Calculated properties

compound  space group  system  functional  remark  result
BST50  P4/mmm  -  DFT (LDA)  doubtful  orientationally averaged effective hole mass (harmonic average) 1.160 m_e
KLuO$_{6}$Ti$_{2}$  Amm2  -  DFT-PBEsol  -  orientationally averaged effective hole mass (harmonic average) 1.548 m_e
MoSe$_{6}$Te$_{2}$W$_{3}$  Pmm2  +3.6% shear strain between [010] and [001]  DFT (LDA)  -  orientationally averaged effective hole mass (harmonic average) 0.979 m_e
MgO$_{4}$Zn$_{3}$  R3m  -0.5% biaxial strain in the (10-10) plane  DFT-PBE  -  orientationally averaged effective hole mass (harmonic average) 0.583 m_e; strain energy 0.418 meV atom⁻¹; direction-averaged in-plane stress σ$_{ip}$ (positive for tension) -0.936 GPa